Calculated properties

The (101̄1) facet of GdPdPb [P6̄2m] was studied in r²SCAN, where its surface energy equals 1.0 J m-2.